Simulation summary

An ultrathin sheet of TaMnTe2 was studied in DFT-PBEsol, where its work function φ equals 4.28 eV. Within DFT-r2SCAN, Hf3Pt2NiAl3 (P-62m) is found to have a lattice parameter a of 7.049 angstrom, a unit-cell parameter c of 3.504 angstrom, a theoretical density of 11.73 g/cc, an average nearest-neighbor distance of 2.623 angstrom and a shortest interatomic distance of 2.455 angstrom. Ba2CoB2O6 (C2/m, no. 12) was studied in DFT-HSE06 (remark: not the ground state), where its net spin moment equals 0.27 μ_B/atom. A (110)-oriented surface of cubic K2GeF6 (8.7 Å thick film) was studied in DFT-HSE06, where its average nearest-neighbor distance equals 2.027 angstrom, its z_max − z_min of the slab's atomic positions equals 8.212 angstrom and its shortest interatomic distance equals 1.781 angstrom. Within LDA+SOC, a sheet of WTe2 (P-6m2) (2 layers) is found to have an EA of 3.97 eV. Within SevenNet-l3i5 (machine-learned potential), F substituting for O (next to 2 Li and 1 Ta) in LiTaO3 (Cmcm) (1 in 18) is found to have a substitution energy of -0.23 eV. TiNbMo4Ru2 (R-3m, no. 166) was studied in DFT-PBEsol, where its elastic constant C33 equals 380.2 GPa, its elastic constant C44 equals 97.58 GPa, its Hill-averaged Poisson ratio equals 0.334, its speed of sound (longitudinal, polycrystalline) equals 6.163 km s⁻¹, its polycrystalline shear wave velocity equals 3.074 km s⁻¹ and its θ_D^el equals 415.9 K. A Sb substitutional on Te (SbTe) in Cd2HgSeTe2 (C2, no. 5) (sublattice concentration 1/8) was studied in PET-MAD-S 1.6 (machine-learned potential), where its substitution energy equals 1.04 eV. Zr2SbP (P63/mmc) was studied in DFT-PBEsol, where its D(E) averaged from about 0.2 eV below to about 0.2 eV above E_F equals 0.242 states/eV per atom. Sb2Se2Te (R-3m, no. 166) was studied in DFT-HSE06, where its calculated largest gap near E_F equals 0.793 eV and its calculated E_gap (HOMO-LUMO) equals 0.793 eV. Within r2SCAN+SOC, a Sn substitutional on Al (SnAl) (15-fold site) in Nb3CrAl2C2 (P3m1, no. 156) (sublattice concentration 1/8) is found to have a D(E) averaged from about 0.4 eV below to about 0.4 eV above E_F of 0.501 states/eV per atom. A neutral In-on-Au antisite (InAu) (next to 6 Au, 1 In, 3 Mg and 4 Sc) in MgSc2Au4In (R-3m, no. 166) (supercell of 32 atoms) was studied in DFT-r2SCAN, where its mean outward NN displacement Δr around the defect equals 0.017 angstrom and its maximum change in position of a host atom equals 0.100 angstrom. Within DFT-PBEsol, a (11-20)-oriented surface of La2BiTe (R-3m, no. 166) (9.2 Å thick film) is found to have a D(E) averaged from about 0.2 eV below to about 0.2 eV above E_F of 0.576 states/eV per atom. Within PBEsol+D3(BJ), Ba3Bi2S8 (P-3m1, no. 164) is found to have a formation energy of -1.03 eV per atom. Within MS1, a Ga substitutional on B (GaB) in AlB2-type ZrB2 (sublattice concentration 1/16) (remark: doubtful: it includes the strain energy of another functional's geometry) is found to have a substitution energy of 2.66 eV. A (001)-oriented surface of Rh4Pd (Immm, no. 71) (6.7 Å thick film) was studied in DFT-PBEsol, where its D(E) averaged from about 0.2 eV below to about 0.2 eV above E_F equals 2.061 states/eV per atom. A (11-20)-oriented surface of SrIrZn2 (R-3m, no. 166) (4.3 Å thick film) was studied in MS-B86bl, where its D(E) averaged from about 0.2 eV below to about 0.2 eV above E_F equals 0.432 states/eV per atom. A neutral Cs vacancy (VCs) in Cs2CuMnCl6 (I4/mmm, no. 139) (supercell of 30 atoms) was studied in DFT-r2SCAN, where its mean outward NN displacement Δr around the defect equals -0.011 angstrom and its maximum change in position of a host atom equals 0.212 angstrom. Within DFT-HSE06, Br substituting for Cl in CsClF6 (R-3m) (1 in 4) is found to have a calculated largest gap near E_F of 4.375 eV and a calculated E_gap (HOMO-LUMO) of 4.375 eV. A Ca substitutional on Mg (CaMg) in MgZn2S2Te (Imm2, no. 44) (sublattice concentration 1/5) was studied in DFT (LDA) (remark: doubtful: it includes the strain energy of another functional's geometry), where its substitution energy equals -0.70 eV. Within SevenNet-0 (machine-learned potential), Sr2Au2Al (Fdd2, no. 43) is found to have a lowest optical phonon frequency at Γ (imaginary shown as negative) of 34.97 cm-1. A Pt substitutional on Ag (PtAg) (site 4 of 5) in Ag5Al7 (Pm, no. 6) (sublattice concentration 1/10) was studied in DFT-r2SCAN, where its substitution energy equals -2.19 eV. Within vdW-DF-cx, a neutral Se vacancy (VSe) (site 6 of 8) in Hf2ZrTiSe8 (P1, no. 1) (relative to the pure elements, supercell of 24 atoms) (remark: doubtful: it includes the strain energy of another functional's geometry) is found to have an energy of formation of 3.30 eV. Within MACE-MPA-0 (machine-learned potential), Co3NiSiGe (Pmn21, no. 31) is found to have a lowest optical phonon frequency at Γ (imaginary shown as negative) of 109.9 cm-1.